DFT results

At the PET-OMat-S (machine-learned potential) level, RbPN2 (Fd-3m) (remark: without LO-TO splitting) shows a top optical phonon of 1210 cm⁻¹. At the HSE06 level, NNbO$_{2}$Sr (#46) (remark: without LO-TO splitting) shows a top optical phonon of 986 cm⁻¹. According to HSE06, BaCu2Sn2 (C2/m) (remark: without LO-TO splitting) has a top optical phonon of 204 cm⁻¹. According to PBEsol, B$_{7}$N$_{4}$P$_{3}$ (#119) (at a pressure of 1.5 GPa) (remark: without LO-TO splitting) has a top optical phonon of 1063 cm⁻¹. According to r2SCAN, the tin cadmium telluride SnCd$_{2}$Te$_{3}$ (#40) (remark: without LO-TO splitting) has a top optical phonon of 116 cm⁻¹. According to HSE06, BiFeB2O6 (R-3) (on the lattice of YFeB2O6) (remark: without LO-TO splitting) has a top optical phonon of 1299 cm⁻¹. At the PET-OMAD-S+D3(BJ) (machine-learned potential) level, 6H-CdI$_{2}$ (#156) (remark: without LO-TO splitting) shows a top optical phonon of 151 cm⁻¹. At the MACE-MPA-0+D3(BJ) (machine-learned potential) level, the silver copper oxide AgCu$_{3}$O$_{2}$ (#3) (cell parameters taken from InCu$_{3}$O$_{2}$) (remark: doubtful: it relaxed to a cell whose proportions differ from the given one's by over 8%; without LO-TO splitting) shows a top optical phonon of 583 cm⁻¹. According to PBEsol, A15 Cr$_{3}$Ge ((111) in-plane biaxial strain of -1.5%) (remark: without LO-TO splitting) has a top optical phonon of 343 cm⁻¹. According to PET-MAD-S 1.6 (machine-learned potential), Sc4As3S (Cmmm) (-2% biaxial strain in the (001) plane) (remark: without LO-TO splitting) has a top optical phonon of 281 cm⁻¹. According to LDA, the scandium tin selenide Sc$_{2}$SnSe (#166) (cell parameters taken from Sc$_{2}$GeSe) (remark: without LO-TO splitting) has a top optical phonon of 300 cm⁻¹. At the PET-OMAD-S (machine-learned potential) level, Cd$_{2}$MgPbSSe$_{3}$ (#6) (remark: without LO-TO splitting) shows a top optical phonon of 353 cm⁻¹. According to r2SCAN, the sodium lithium palladium fluoride NaLiPdF$_{6}$ (#149) (remark: without LO-TO splitting) has a top optical phonon of 601 cm⁻¹. At the PET-OMAD-S (machine-learned potential) level, the Li-Sc-Pt-Sn compound LiScPtSn (#216) (remark: without LO-TO splitting) shows a top optical phonon of 353 cm⁻¹. At the PBEsol level, the potassium calcium cadmium antimonide K$_{2}$CaCdSb$_{2}$ (#115) (remark: without LO-TO splitting) shows a top optical phonon of 208 cm⁻¹. At the r2SCAN level, the hafnium platinum silicide Hf$_{2}$PtSi$_{2}$ (#71) (remark: without LO-TO splitting) shows a top optical phonon of 479 cm⁻¹.